Within DFT (r2SCAN), orthorhombic Rb3Au7 (space group Cmmm) is found to have a magnetic moment of 0.0 μB/atom.
Within DFT (r2SCAN), cubic NaLu3CO3 (space group Pm-3m) is found to have a magnetic moment of 0.0 μB/atom.
Within DFT (r2SCAN), Re4CoOsIr2 (space group Amm2) is found to have a magnetic moment of 0.0 μB/atom.
Within DFT (PBE), LiMg2Si (space group Fm-3m) is found to have a magnetic moment of 0.0 μB/atom.
Within r²SCAN+U, Y2MnSbO7 (space group Imma) (remark: the magnetic order is undecided) is found to have a magnetic moment of 0.0 μB/atom.
GeC4F4 (space group P21212) was studied in r²SCAN+rVV10, where its magnetic moment equals 0.0 μB/atom.
Within DFT (r2SCAN), TcMnP2 (space group Pmn21) is found to have a magnetic moment of 0.6 μB/atom.
Ni3N (space group P6322) was studied in DFT (r2SCAN), where its magnetic moment equals 0.0 μB/atom.
Within PBE+U, tetragonal K2CuMnF6 (space group P4/mbm) is found to have a magnetic moment of 0.4 μB/atom.
Within rev-vdW-DF2, trigonal Ge4S3Cl2 (space group P-3m1) is found to have a magnetic moment of 0.0 μB/atom.
CoPd2Cl6 (space group C2/m) was studied in r²SCAN+U, where its magnetic moment equals 0.0 μB/atom.
Within PBE0, alpha-PbF2 (space group Pnma) is found to have a magnetic moment of 0.0 μB/atom.